First-principles data

TiO2 (I-42d, No. 122) (same cell size and shape as SnO2) was studied in DFT-PBEsol, where its avg. NN distance rNN equals 1.802 Å and its mean Ti-site bond distance (CN = 4) equals 1.802 Å.

Within DFT-PBE, LiMnAsO4 (Pnma) (+1% uniaxial strain along [001], other dimensions held) (remark: not the ground state) is found to have an avg. NN distance rNN of 1.847 Å, a minimum first-shell coordination distance d_min of As of 1.702 Å and a d_max from As to its first coordination shell of 1.734 Å.

GeSi3O8 (Immm) (+3% shear strain between [010] and [001]) was studied in DFT-PBE, where its avg. NN distance rNN equals 1.795 Å, its minimum first-shell coordination distance d_min of Si equals 1.778 Å and its d_max from Si to its first coordination shell equals 1.899 Å.

HfTiO4 (Pnc2, No. 30) (+2.4% biaxial strain parallel to (001), zero out-of-plane strain) was studied in DFT-PBE, where its avg. NN distance rNN equals 1.951 Å, its minimum first-shell coordination distance d_min of O equals 1.874 Å and its d_max from O to its first coordination shell equals 2.301 Å.